At the rev-vdW-DF2 level, the reaction MoCp(CO)2* → Mo(CO)2* + (Cp)* on Mo(110) precovered with 11.4 O per nm² (1.75 nm² cell) (remark: this method missed its lab check on clean surfaces' barriers; the layer has a lower arrangement that the search missed; the barrier may be far too high, as the path may not begin at the reactant's lowest pose) shows an activation energy (E_a) relative to the adsorbed reactant state of 4.07 eV.
According to PBEsol on r2SCAN+rVV10 geometries, a polar o-phase (Pca21) HfO2 (001) film with 6 layers of metal ions and vacuum on both sides (polar axis c, with 1 HF taken up on each face per 26 Å² cell, faces named by its polarization as cut) (remark: not checked against measurements; the film left that phase as it relaxed, and what it became depends on the search; sensitive to the arrangement of H) has a vacuum level offset ΔE_vac (positive polar face minus negative polar face) of 1.05 eV.
At the ωB97M-V//ωB97X-D3(BJ) level, the gas-phase dissociative electron attachment e⁻ + TaF5(SMe2) → TaF4(SMe2)⁻ (as loosely held pieces) + F (remark: not checked against measurements) shows a thermodynamic threshold energy at 0 K of 4.70 eV.
According to r2SCAN-D4//rev-vdW-DF2, solid Ga2(C12H18N2O2)(Me)4 (C12H18N2O2 has SMILES CC([O-])=CC(C)=NCCN=C(C)C=C(C)[O-]) (molecular crystal, space group P-1, 1 formula unit per primitive cell, hypothetical packing copied from the Al analogue) (remark: the same calculation in rev-vdW-DF2 missed its lab check on differences between like compounds) has a magnitude of the static lattice energy (vibrations neglected) of 145.9 kJ mol⁻¹, a subl. enthalpy (298 K) of 140.4 kJ mol⁻¹ and a van der Waals (D4) contribution to the static-lattice sublimation energy of 88.8 kJ mol⁻¹.
According to r2SCAN+rVV10, the reaction Ge-O + HF → Ge-F + H-O of one molecule with one Ge-O bond in amorphous GeO2 (at one 1.73 Å bond picked for a low transition state, with the attacked Ge bonded to 4 O, and the leaving O to 2 Ge at an angle of 130° to the bond, with the molecule beside it, before it reacts) (remark: a learned potential made the glass) has a net Bader charge of the germanium atom under attack of 2.53 e, a Bader charge on the leaving O atom of -1.27 e, a partial charge (Bader) on the molecule's F of -0.80 e and a Bader charge on the transferred H atom of 0.75 e.
According to HSE, a stack of HfO2/SiO2 on Si0.75Ge0.25(001) strained to Si (interface 4, the lower (001) face of Si0.75Ge0.25 against SiO2) (remark: one small model of the interface; the alloy is an ordered stand-in; this method missed its lab check) has a ΔE_V = E_V(Si0.75Ge0.25) − E_V(a-SiO2) of 4.07 eV and an electron barrier height from the Si0.75Ge0.25 CBM to the amorphous SiO2 CBM of 2.48 eV.
At the r2SCAN+rVV10 level, Cr adatom on free-standing 1L 1H-WS2 with one top-face S atom exchanged for O (at the transition state for passing through) (remark: the path crosses beside the opening) shows an atom height above the monolayer mid-plane of -0.64 angstrom, a Bader charge of Cr of 0.83 e, a Hirshfeld-partitioned spin magnetization on Cr of 0.34 μ_B, a total magnetization of 0 μ_B, a shortest Cr-S distance of 2.18 angstrom and a shortest Cr-W distance of 2.21 angstrom.
According to HSE06 on r2SCAN geometries, an O atom (bonded to 4 Zn; 3.65 Å from the defect) at an O vacancy holding one H (charge -1; as H on metal; the missing O was bonded to 1 Ga and 3 Zn; nearest metals Ga at 1.8 Å, Zn at 1.9 Å, Zn at 2.2 Å, Zn at 2.6 Å and Zn at 3.3 Å) in non-crystalline In–Ga–Zn oxide with [In]:[Ga]:[Zn] = 1:3:6 (remark: such values missed their lab check; a learned potential made the glass; metals trap two of the electrons, and in HSE06 such forms are almost never as stable as charge +1) has a NQCC C_Q for ¹⁷O of 2.56 MHz.
At the r2SCAN ΔSCF on r2SCAN+rVV10 geometries level, a Si atom (bonded to N and 3 C) of intact adsorbed SiMe3(NMe2) on bare α-Al2O3(0001) (coverage 0.73 per nm²) (remark: its lab check passed, but had no case like this) shows a Si 2p3/2 binding energy (referenced to the vacuum level of the adsorbate-free surface, calibrated to one measured line) of 106.20 eV.
At the harmonic transition-state theory on r2SCAN+rVV10//rev-vdW-DF2 level, H loss from cyclo[CH2CHCHCHCH2CHCHCH]* to the surface, giving cyclo[CCHCH2CHCHCHCH2CH]* + H*, on Rh(111) (remark: the same calculation in rev-vdW-DF2 missed its lab check on barriers; the slab's lower magnetic state isn't used) shows a log10(k_f/s⁻¹) at 200 °C of 8.5, a log10(k_f/s⁻¹) at 300 °C of 9.4, a log10(k_f/s⁻¹) at 400 °C of 9.9 and a log10(k_rev/s⁻¹) at 300 °C, per site at unit coverages of 8.4.
At the optB88-vdW//rev-vdW-DF2 level, CHC adsorbed on Si-terminated NiSi2(111) (remark: the same calculation in rev-vdW-DF2 missed its lab check) shows a formation energy relative to CH4(g) and H2(g) of 3.68 eV.
At the r2SCAN+rVV10 level, polar orthorhombic (Pca21) HfO2 with Si on 3.12% of the cation sites (stress-free, one quasi-random Hf31SiO64 cell, uniform polarization reversal with the polar and spacer layers swapping roles) shows a mean anion shift relative to the cation sublattice of 0.521 angstrom and an effective charge of an anion over its travel of -1.93 e.
According to transition-state theory on HSE06-D3(BJ)//r2SCAN+rVV10, the reaction N-H* + HfCp(NMe2)3 → N-Hf(C5H5)(NMe2)2* + HNMe2 (HfCp(NMe2)3 = (cyclopentadienyl)tris(dimethylamido)hafnium) at a full inhibitor layer of butanal (bound by butanal → C4H8O*; 0.9 per nm²) on a-Si3N4 with 4.3 NH2/nm² and 4.3 NH/nm² (1.16 nm² cell, gas at 10 Pa) (remark: not checked against measurements; its edge-sharing tetrahedra may be unusually reactive; one patch of a glass that a learned potential made; the slab has a lower form; with estimated vibrations) has a log10 of the site-normalized net reaction rate in s⁻¹ at 150 °C, with competing channels neglected of 1.4, a log10 of the site-normalized net reaction rate in s⁻¹ at 250 °C, with competing channels neglected of 0.3 and a log10 of the site-normalized net reaction rate in s⁻¹ at 350 °C, with competing channels neglected of -0.4.
At the PBEsol + Boltzmann transport with a constant relaxation time level, cubic LiRuGa2 in Fm-3m, no. 225 (r2SCAN structure) (remark: the same calculation in r2SCAN missed its lab check on Hall coefficients for a constant mean free path; the mean Hall coefficient's sign depends on the scattering that is assumed) shows a normal Hall coefficient at 295 K (low field, negative for n-type conduction) of 0.407 ×10⁻¹⁰ m³/C.
According to transition-state theory on HSE06-D3(BJ)//r2SCAN+rVV10, the reaction H* + H* → H2(g) (recombinative desorption) at the two atoms of one dimer (Ge-H and Ge-H) on otherwise clean Si(001)-2×1, with its top two layers of Ge (2.36 nm² cell) (remark: r2SCAN+rVV10 missed its lab check on barriers; a higher saddle may lie on the way; other bonds change too; the surface rearranged as it relaxed) has a base-10 logarithm of the barrier-crossing rate constant in s⁻¹ at 400 °C of -0.7, a base-10 logarithm of the barrier-crossing rate constant in s⁻¹ at 600 °C of 2.6, a base-10 logarithm of the barrier-crossing rate constant in s⁻¹ at 800 °C of 4.7 and a base-10 logarithm of the barrier-crossing rate constant in s⁻¹ at 1000 °C of 6.1.
According to RPBE on rescaled rev-vdW-DF2 geometries, Al in place of one Ni atom 0.2 Å below the Al/Ni-terminated NiAl(110) surface (remark: the same calculation in rev-vdW-DF2 missed its lab check on pure metals) has a substitution energy of Al for Ni relative to solid Al and ferromagnetic bulk Ni of 0.49 eV and a seg. energy (ref. like site at depth 4.2 Å, negative favors this site) of -1.12 eV.